First-principles data

Compound & System & Method & Remark & Log10 of the rate constant of desorption of the gaseous product in s⁻¹ (250 °C) & Log10 of the reaction probability per collision (250 °C) \\
\hline
amorphous SiO2 with 4.1 OH per nm² & reaction C8H11O2Si* + H2 → C8H12O2Si + H* at a full inhibitor layer of trimethoxy(phenyl)silane (bound by SiPh(OMe)3 + H* → SiC8H11O2* + CH4O; 2.1 per nm²), 1.45 nm² cell, gas at 10 Pa & transition-state theory on r2SCAN+rVV10 & this method missed its lab check on layers' densities and losses; one patch of a glass that a learned potential made; the slab has a lower form & 12.6 & -27.9 \\